[HSE06] In2HfO5, (001) slab, roughly 11 angstroms thick, using the ordered phase's crystallographic axes: CBM depth below vacuum = 3.48 eV